Computed values

PBEsol run on trigonal NbGaF6 (P312), neutral Ga_i, periodic cell with 24 atoms finished: calculated widest DOS gap near the Fermi level E_F = 2.511 eV, calculated occupied-unoccupied gap = 0.000 eV
vdW-DF2 run on trigonal NaLiZnTe2 (P3m1), Hg_Na, 1 in every 9 substituted (remark: doubtful) finished: calculated widest DOS gap near the Fermi level E_F = 0.385 eV
r²SCAN run on tetragonal Mg3Pt12Bi (P4/mmm) finished: cell parameter a = 3.961 angstrom, c-axis length = 16.07 angstrom
r²SCAN run on tetragonal NaGaO2 (I-42d), Li_Na, 1 in every 8 substituted finished: cell parameter a = 5.108 angstrom, c-axis length = 7.760 angstrom, mean dopant–neighbour distance over the 4 closest atoms = 2.169 angstrom, ΔV/V (per-atom volumes) = -1.710 %